Computed values

[DD-RSH-CAM] Cu2MgSiTe3S [Cm], substitutional Al impurity at the Mg site (Al_Mg): transition level above valence band (+1/0) = 1.56 eV, transition level below conduction band (+1/0) = 0.41 eV, transition level above valence band (0/-1) = 1.82 eV, transition level below conduction band (0/-1) = 0.15 eV
[DD-RSH-CAM] β-B2O3 [Cmc21], substitutional S impurity at the O site (S_O), on the 4a site, fractional coordinates 0, 0.25, 0.93: transition level above valence band (+2/+1) = 1.27 eV
[r2SCAN with HSE06 band edges] HfZrO4 [P21], N on O's site, site 2a at 0.43 0.14 0.37 (remark: further charges may be stable): transition level above valence band (+2/0) = 1.67 eV, transition level below conduction band (+2/0) = 4.03 eV
[hybrid DFT (HSE06)] CoPSe [Pbca], P vacancy: transition level above valence band (0/-1) = 0.31 eV, transition level below conduction band (0/-1) = 1.15 eV, transition level above valence band (-1/-2) = 0.49 eV, transition level below conduction band (-1/-2) = 0.98 eV
[hybrid DFT (HSE06)] La2GaN3 [C2/c], N antisite on the Ga site (N_Ga): transition level above valence band (-2/-3) = 1.55 eV, transition level below conduction band (-2/-3) = 1.08 eV
[r2SCAN with HSE06 band edges] beta-HfMo2O8 [C2/c], Al on Hf's site: transition level above valence band (+3/+2) = 0.26 eV
[r2SCAN with HSE06 band edges] Ba2NH [R-3m], N self-interstitial (N_i) (remark: further charges may be stable): transition level above valence band (+1/-1) = 1.02 eV, transition level below conduction band (+1/-1) = 0.96 eV
[r2SCAN with HSE06 band edges] tilasite (CaMg(AsO4)F), substitutional Mo impurity at the As site (Mo_As): transition level above valence band (0/-1) = 5.59 eV, transition level below conduction band (0/-1) = 0.73 eV
[hybrid DFT (HSE06)] molybdenite (MoS2) [P63/mmc], complex of a substitutional Ti impurity at the Mo site and a H interstitial (Ti_Mo–H_i): transition level above valence band (0/-1) = 0.14 eV, transition level below conduction band (0/-1) = 1.19 eV
[DD-RSH-CAM] ordered In0.75Al0.25Sb [I-42m], Sb-site vacancy (V_Sb) (remark: further charges may be stable): transition level above valence band (+1/-1) = 0.53 eV, transition level below conduction band (+1/-1) = 0.38 eV, transition level above valence band (-1/-3) = 0.88 eV, transition level below conduction band (-1/-3) = 0.03 eV
[PBE0] m-HfO2, complex of a substitutional Nb impurity at the Hf site and an O self-interstitial (Nb_Hf–O_i) (remark: Nb_Hf–O_i(+1) is lower with its parts further apart): transition level above valence band (+1/-1) = 2.47 eV
[r2SCAN with HSE06 band edges] Ca2LaNbO6 [Pc], substitutional Cr impurity at the Nb site (Cr_Nb): transition level above valence band (0/-1) = 2.00 eV, transition level below conduction band (0/-1) = 3.10 eV, transition level above valence band (-1/-2) = 2.82 eV, transition level below conduction band (-1/-2) = 2.28 eV
[hybrid DFT (HSE06)] rhombohedral perovskite LaAlO3, complex of a substitutional Si impurity at the Al site and a substitutional Sr impurity at the La site (Si_Al–Sr_La): transition level above valence band (+1/0) = 0.13 eV, transition level below conduction band (+1/0) = 5.33 eV
[DD-RSH-CAM] As2TeSe2 [C2/m], Se-site vacancy (V_Se), Wyck. 4i, x/a = 0.14, y/b = 0, z/c = 0.97 (remark: further charges may be stable): transition level above valence band (+2/0) = 0.53 eV, transition level below conduction band (+2/0) = 0.38 eV
[r2SCAN with HSE06 band edges] Sr2MgH6 [P-3m1], Mg self-interstitial (Mg_i) (remark: further charges may be stable): transition level above valence band (+2/+1) = 3.62 eV, transition level below conduction band (+2/+1) = 0.10 eV, transition level above valence band (+1/0) = 3.70 eV, transition level below conduction band (+1/0) = 0.02 eV
[r2SCAN with HSE06 band edges] zinc-blende SiC, substitutional N impurity at the C site (N_C) (remark: further charges may be stable): transition level above valence band (+1/0) = 2.19 eV; vs observed: SiC (3C, F-43m): defect level below the conduction band 54 meV (for N, donor, k site)